r²SCAN gives Cs2GeS3 (C2/m, no. 12) an average volume per atom of 34.8 Å3/atom.
HSEsol predicts that tantalum boride (TaB) (Cmcm, no. 63) ((001)-plane biaxial strain: +0.8%) has a lowest ω_opt(Γ) (< 0 if imaginary) of 165.6 cm-1.
B3PW91 predicts that chalcopyrite As2SiZn (external pressure of 2 GPa) has a calculated direct band gap of 2.188 eV. In the lab, As2SiZn (chalcopyrite, I-42d) at ambient pressure shows a smallest direct gap of 2.13 eV (298 K).
HSE predicts that barium aluminum tantalum oxide (Ba2AlTaO6) (Fm-3m, no. 225) has a calculated bandgap of 5.23 eV.